We ran r²SCAN on an In atom (bonded to 7 O at 2.08 to 2.64 Å) in non-crystalline In-Ga oxide of metal composition In:Ga = 3:1 (melt-quench model no. 8, without defects) (remark: such values missed their lab check, which had only other elements; a learned potential made the glass) and found that its ¹¹⁵In C_Q is -136 MHz and its electric field gradient asymmetry parameter is 0.31. When Si-site Cd (CdSi) in Ni₃Si (space group Pm3̄m) (chemical potentials bounded by the elemental phases or spontaneous vacancy formation, competing compounds not considered) is calculated with r²SCAN (remark: not checked against measurements), the solution energy of Cd under Ni-rich conditions, relative to bulk Cd is 1.01 eV and the solution energy of Cd under Si-rich conditions, relative to bulk Cd is 2.75 eV. We ran TASK on r2SCAN+rVV10 geometries on 2H-WSe₂ (space group P63/mmc) with Sb replacing 1% of the Se atoms (3.2×10²⁰ cm⁻³) (non-SOC calculation, bulk layered phase, ordered array of charge-neutral dopants, undoped lattice constants from r2SCAN+rVV10) (remark: not checked against measurements) and found that its E_VBM − E_F (pristine host, rigid bands, equal hole concentration) is 0.210 eV and its N(E_F) of the undoped host with rigid bands at the same hole concentration is 2.4e+21 per eV per cm³. When the band of the C-C stretch of CH3 bonded to C (mixed with the rock of CH3 bonded to C; the highest in wavenumber of 3 such; 4 modes per cell) at the reacting site after the step Hf(NEtMe)4 → Hf(NEtMe)3* + NEtMe* on clean β-Si₃N₄(0001) surface (1.5 nm² surface cell) is calculated with rev-vdW-DF2 (remark: not checked against measurements; the product may have lower forms), the IR intensity per cell from the dynamic dipole normal to the surface is 3.0 km/mol.